{"formula": "Al₂FeNiRh₄", "sg": "P4/mmm", "case": "(101)-oriented surface, terminated by a half-occupied layer of Rh over FeNi", "xc": "DFT-r2SCAN", "WF [eV]": 4.31}
{"formula": "La2AlSb4", "sg": "P-4m2", "case": "(100) surface, ending in LaSb2 over LaAlSb2", "xc": "r2SCAN+rVV10", "WF [eV]": 3.84}